DFT results

At the DFT (PBEsol) level, monoclinic VPtS4 (space group No. 10) (at 6 GPa) shows a magnetic moment per atom of 0.2 μ_B/atom.